{"formula": "nickel zirconium nitride (NiZrN2)", "sg": "#123", "xc": "r2SCAN meta-GGA", "enthalpy of formation [eV/atom]": -0.93}